Computed values

Ni₃In₂Ag (space group P6/mmm) by SG4 → cell volume per atom 16.4 A^3/atom
LaPdZnGe₂ (space group I4̄m2) by DFT (PBEsol) → cell volume per atom 18.8 A^3/atom